{"formula": "potassium germanium iodide", "sg": "P2_1/m", "xc": "r2SCAN+rVV10", "calculated band gap [eV]": 2.24}
{"formula": "Cs2SnI4", "sg": "Cmce", "xc": "r2SCAN+rVV10", "ΔE_f [eV atom⁻¹]": -1.25}